## Ti(NH)Br* → TiBr* + NH* on N/Ti-terminated TiN(100)
r²SCAN+rVV10//rev-vdW-DF2 results
remark: this method puts whole depositions too far uphill
reaction energy with each species adsorbed separately: 2.39 eV

## surface reaction CH<sub>3</sub>OH(a) → CH<sub>3</sub>O(a) + H(a) on the N termination of ε-TaN(10-11)
r²SCAN+rVV10//rev-vdW-DF2 results
remark: not checked against measurements
reaction energy with each species adsorbed separately: -1.89 eV

## a-Al<sub>2</sub>O<sub>3</sub> with an OH site density of 7.2 sites/nm², reaction Ru(tmm)(CO)3 → Ru(tmm)(CO)2* + CO (Ru(tmm)(CO)3 = tricarbonyl(trimethylenemethane)ruthenium) at a full inhibitor layer of (dimethylamino)trimethylsilane (bound by SiMe3(NMe2) + H* → SiC3H9* + C2H7N; 2.7 per nm²), 1.11 nm² surface unit cell
ωB97M-V//r²SCAN+rVV10 results
remark: not checked against measurements; one patch of a glass that a learned potential made; the slab has a lower form
energy of the separated products relative to the separated reactants: 1.63 eV

## a-SiO<sub>2</sub> with an OH site density of 4.1 sites/nm², reaction Ru(tmm)(CO)3 → Ru(tmm)(CO)2* + CO (Ru(tmm)(CO)3 = tricarbonyl(trimethylenemethane)ruthenium) at a full inhibitor layer of trimethoxy(propyl)silane (bound by Si(nPr)(OMe)3 + H* → SiC5H13O2* + CH4O; 2.8 per nm²), less one molecule per cell,, 1.45 nm² surface unit cell
ωB97M-V//r²SCAN+rVV10 results
remark: not checked against measurements; one patch of a glass that a learned potential made; the slab has a lower form
ΔE, separated reactants → adsorbed products: 0.38 eV

## elementary step *SiI<sub>3</sub>OH → *SiI<sub>2</sub>OH + *I on tetragonal-phase MoSi<sub>2</sub>(110) with mixed Mo/Si termination
r²SCAN+rVV10//rev-vdW-DF2 results
remark: not checked against measurements
reaction energy with each species adsorbed separately: -0.80 eV

## otherwise H-covered Si(001)-2×1 with unrebonded SB steps, reaction CH3* + H* → CH4(g) (recombinative desorption) at two neighbouring atoms of a step's edge (Si-CH3 and Si-H), 4.73 nm² cell
rev-vdW-DF2//r²SCAN+rVV10 results
remark: not checked against measurements; a state with two lone dangling bonds may have a lower, spin-polarized form; its electronic state is in doubt
overall reaction energy, products separated: 1.95 eV
reaction energy to the adsorbed products, before desorption: 1.81 eV
desorption energy E<sub>des</sub> (gaseous product): 0.14 eV

## borophosphosilicate glass with three B and two P to 14 Si (modelled as Si28B6P4O75), reaction P=O + H2O → P(OH)-OH of one molecule with one P=O bond, at one 1.45 Å bond picked as typical, with the attacked P bonded to O at 1.45, O at 1.56, O at 1.57 and O at 1.61 Å, and the double bond's O to 1 P
rev-vdW-DF2 on r²SCAN+rVV10 geometries results
remark: the same calculation in r2SCAN+rVV10 missed its lab check on reaction energies; the glass is a bond-switching model
ΔE<sub>r</sub> with respect to the isolated gas molecule and the empty glass host (exothermic if < 0): -0.10 eV

## InGaZnO<sub>4</sub> (amorphous), reaction Zn-O + H2O → Zn-OH + H-O of one molecule with one Zn-O bond, attack on Zn in one ZnO4 unit, breaking a representative 1.98 Å bond to O with 3 Zn and 1 In neighbors at 86°, 109° and 114° to that bond
r²SCAN+rVV10 results
remark: this method missed its lab check on reaction energies; a learned potential made the glass; other bonds change too; the search is unsure in glasses with a metal; the molecule falls apart with no barrier; includes a lasting rearrangement of the glass
ΔE<sub>r</sub> with respect to the isolated gas molecule and the empty glass host (exothermic if < 0): 0.69 eV

## conversion of surface-bound cyclo[C(CH<sub>3</sub>)CH<sub>2</sub>CH<sub>2</sub>CH<sub>2</sub>CH] to surface-bound cyclo[C(CH<sub>3</sub>)CH<sub>2</sub>CH<sub>2</sub>CHCH] and one hydrogen adatom on the scandium/silicon-terminated (010) face of ScSi (cell edges c < a < b)
rev-vdW-DF2 results
remark: not checked against measurements; the program warned about an electronic state
reaction energy with each species adsorbed separately: -0.21 eV

## reaction AlH(CH<sub>3</sub>)<sub>2</sub>Br* + ScBr<sub>2</sub>* → AlH(CH<sub>3</sub>)Br* + Sc(CH<sub>3</sub>)Br<sub>2</sub>* on the Al/Sc-terminated Al<sub>3</sub>Sc(111) surface
r²SCAN+rVV10//rev-vdW-DF2 results
remark: this method puts whole depositions too far uphill
reaction energy with each species adsorbed separately: -0.18 eV

## the reaction CH2NH2* → CHNH2* + H* on Ni/Si-terminated NiSi(111)
optB88-vdW//rev-vdW-DF2 results
remark: not checked against measurements
reaction energy with each species adsorbed separately: -0.12 eV

## otherwise H-covered Ge(001)-2×1, reaction Cl* + H* → HCl(g) (recombinative desorption) at the two atoms of one dimer (Ge-Cl and Sn-H), 2.56 nm² cell
r²SCAN+rVV10 results
remark: not checked against measurements
overall reaction energy, products separated: 1.73 eV
reaction energy to the adsorbed products, before desorption: 1.43 eV
desorption energy E<sub>des</sub> (gaseous product): 0.29 eV

## Ti(0001) with 3.4 Br/nm² on the terrace, etch step *TiBr + *Br → TiBr2(g) (the Ti is an adatom, and takes Br from the terrace), surface unit cell of 1.19 nm²
RPBE//r²SCAN+rVV10 results
remark: not checked against measurements; its electronic state is in doubt; r2SCAN+rVV10's magnetism here may be an artefact
reaction energy to the adsorbed products, before desorption: -0.08 eV

## bare W(110), reaction Hf(NMe2)4 → C8H23HfN4* + H* (by C-H scission; Hf(NMe2)4 = tetrakis(dimethylamido)hafnium) at a full inhibitor layer of CF3COOH (bound by CF3COOH → C2OF3* + O* + ½ H2; 3.4 per nm²), 1.48 nm² cell
optB88-vdW//r²SCAN+rVV10 results
remark: not checked against measurements; a product has no bond to the surface, and might desorb
ΔE, separated reactants → adsorbed products: -2.08 eV

## amorphous SiN:H network in which H makes up 20% of the atoms (Si<sub>44</sub>N<sub>62</sub>H<sub>26</sub> cell), reaction Si-H + H2O → Si-OH + H2 of one molecule with one Si-H bond, attack at a single representative 1.48 Å bond, on a four-coordinate Si with H at 1.48 Å and N at 1.73, 1.74 and 1.81 Å, departing H bound to 1 Si
r²SCAN+rVV10 results
remark: this method missed its lab check on reaction energies; the glass is a bond-switching model
E(reacted glass) + E(gas-phase by-product) − E(pristine glass) − E(gas-phase reactant): -1.08 eV

## loss of one H atom from adsorbed CH<sub>2</sub>CCH<sub>2</sub> to the surface, forming CH<sub>2</sub>CCH* and H*, on Si-terminated NiSi<sub>2</sub>(111)
rev-vdW-DF2 results
remark: not checked against measurements
reaction energy with each species adsorbed separately: 0.72 eV